DFT results

compound; system; method; remark; solute segregation energy, referenced to a substitutional site in bulk Mo (negative values favour segregation) [eV]
Ga solute atom at the [1-10]-axis Σ3 symmetric tilt CSL boundary on the (111) plane of bcc Mo; replacing the least crowded molybdenum atom, one solute atom for every 0.69 nm²; DFT-r2SCAN; this method missed its lab check; -0.44
Al at the coincidence-site interface joining Mo(001) to TiN(001); solute replacing Mo, d = 1.6 Å from the interface plane, solute density 1/0.79 nm⁻², coincidence cell 8:9, twist 45°, ε(TiN) = -0.7%, -0.7%; DFT-r2SCAN; "not checked against measurements; an idealized interface, with no sites tried inside the TiN"; -0.28